Calculated properties

With r2SCAN+rVV10, we obtain for a free-standing wurtzite (P6_3mc) AlN(0001) slab with 7 cation layers (2×2 supercell, 3 OH⁻ added on the face P points toward and 3 H⁺ on the opposite face, 1 substitutional Y_Al per 33 Å² in the outermost cation layer of the face P points toward) (remark: this method missed its lab check; includes a lasting rearrangement of the host) an Y segregation energy relative to the slab centre (negative if favourable) of -3.795 eV per Y.